Calculated properties

Task: estimate the HSE06 hybrid DFT result for a stack of SiO2 on Si(001) (model 3) (interface-2) (remark: one small model of the interface; this method missed its lab check).
Answer: valence band offset of silicon with amorphous SiO2, as VBM of silicon minus VBM of the amorphous SiO2 4.15 eV and conduction band edge offset between Si and amorphous SiO2 (positive when the Si edge is lower) 2.20 eV